Q: What does LDA give for monoclinic AuScCl4 (space group C2/m)?
A: The computed band gap E_g is 1.0 eV.

Q: What does PET-OMat-S (machine-learned potential) give for L12 CoNi3 (space group Pm-3m)?
A: The ΔE (vs. Cmmm phase) is 3.20 meV per atom.

Q: What does PBE give for monoclinic HfZrTi2Si8 (space group Cm) ((001) biaxial strain, ε = +2.4%)?
A: The longest center-to-vertex distance in the Si coordination polyhedron is 3.117 Å and the ε_⊥ (normal to the (001) plane) is -1.695 %.

Task: estimate the optB88-vdW result for trigonal Ti3W3Al2C4 (space group P-3m1) (-2.25% equibiaxial strain in (10-10), other strain components zero).
Answer: mean density of states in a window of roughly ±0.4 eV centred on E_F 0.328 states/eV per atom